According to ωB97M-V//ωB97X-D3(BJ), the unimolecular decomposition of InF(NH2)2(g) to In(NH2)2(g) and F(g) (remark: not checked against measurements) has a bond strength (BDE, 0 K) of 4.92 eV. At the r2SCAN-D4//ωB97X-D3(BJ) level, the gas-phase dissociation RuEt(CO)2 → RuEt(CO) + CO (remark: not checked against measurements) shows a bond strength (BDE, 0 K) of 2.15 eV. At the r2SCAN-D4//ωB97X-D3(BJ) level, the gas-phase dissociation TiCp2Cl2 → TiCp2Cl + Cl (remark: not checked against measurements) shows a bond strength (BDE, 0 K) of 3.32 eV. According to r2SCAN-D4//ωB97X-D3(BJ), the gas-phase dissociation SiMe(NCO) → Si(NCO) + CH3 (remark: not checked against measurements) has a bond strength (BDE, 0 K) of 2.86 eV. According to B2GP-PLYP-D3(BJ)//ωB97X-D3(BJ), bond scission in a free MnO(OH) molecule to form MnO and OH (remark: not checked against measurements) has a bond strength (BDE, 0 K) of 3.87 eV. At the PBE0-D3(BJ)//ωB97X-D3(BJ) level, the gas-phase dissociation Hf(MeCp)Me → Hf(MeCp) + CH3 (remark: not checked against measurements) shows a bond strength (BDE, 0 K) of 3.06 eV. At the r2SCAN-D4//ωB97X-D3(BJ) level, the gas-phase homolysis Co(C3H5) → Co + C3H5• (allyl) (remark: not checked against measurements) shows a bond strength (BDE, 0 K) of 1.82 eV. According to PBE0-D3(BJ)//ωB97X-D3(BJ), the gas-phase dissociation InCl2(OCH2CF3) → InCl(OCH2CF3) + Cl (remark: not checked against measurements) has a bond strength (BDE, 0 K) of 3.66 eV.